According to PBEsol on rescaled r2SCAN geometries, cleavage on the (111) plane of hafnium(IV) carbide (Fm3̄m) (split across an interplanar gap of 1.34 Å, exposing hafnium on one face and carbon on the opposite face) (remark: not checked against measurements; may be of another magnetic state) has an unrelaxed work of separation (both surfaces combined) of 11.72 J m⁻² and an ideal cleavage strength (rigid separation, estimated at the opening where the r2SCAN stress peaks) of 72.4 GPa.

At the r2SCAN+rVV10 on r2SCAN geometries level, cleavage on the (10-11) plane of vanadium disilicide (P6₂22) (C40 structure, corrugated separation plane with 0.03 Å interdigitation of the two halves, Si on top on both faces) (remark: not checked against measurements; r2SCAN probably overstates the clean faces' magnetism; this cut was chosen for its relaxed work, and a flat one may break fewer bonds) shows an unrelaxed work of separation (both surfaces combined) of 5.48 J m⁻² and an ideal cleavage strength (rigid separation, estimated at the opening where the r2SCAN stress peaks) of 36.8 GPa.